DFT results

Compound, System, Theory, Remark, Result
aqueous-phase deprotonation step [HfF(OH)3(H2O)2] → [HfF(OH)4(H2O)]⁻ + H⁺, -, ωB97M-V/C-PCM//B3LYP-D4 with no outer waters and a literature proton hydration energy, the same calculation in ωB97M-V/SMD missed its lab check, pKa (25 °C) 7.2
3C polytype of SiC (F-43m) with tellurium substituting for 3.12% of the carbon at a dopant density of 1.5×10²¹ cm⁻³, "periodically repeated neutral dopants, lattice constants fixed at the undoped r2SCAN values, no SOC", TASK on r²SCAN geometries, not checked against measurements, "spectral weight retained by the unfolded band at EF 54 %; projection of the band onto Te atoms at the Fermi surface 5.3 %; projected weight of the undoped band on the atom to be replaced, at the Fermi surface 0.9 %"